Simulation summary

[rev-vdW-DF2] Al(N(CH3)2)3 adsorbed on Al/Rh-terminated RhAl(110): nearest-neighbour Al_ads–Rh_surf distance = 2.45 Å, d_min(Al_ads-Al_surf) = 2.95 Å, nearest-neighbour N_ads–Al_surf distance = 2.05 Å, largest Al-N bond length inside the adsorbate = 2.01 Å, largest C-N bond length inside the adsorbate = 1.49 Å